MgZn6O7 (space group I-4m2), Fe substituting for Zn (site 3 of 3), 8.33% Fe by PBEsol (remark: doubtful: the moment doesn't fit the electron count, so bands are partly filled on this k-mesh) → net μ_spin per cell 4.236 μ_B, largest on-site spin moment 3.402 μ_B
KAlTi₂O₆ (space group C2/c) by HSE06 → minimum distance between any two atoms 1.748 angstrom